crystal; symmetry; method; convex hull distance ΔE_hull [meV atom⁻¹]; cohesive energy (E_coh) [eV atom⁻¹]; ρ [g/cm3]; formation energy per atom including spin-orbit coupling [eV atom⁻¹]; experimental value
AgHgAsS3; Cc; r²SCAN; 4; 2.70; 5.85; -0.196; density = 6.11 g/cm³ (laffittite)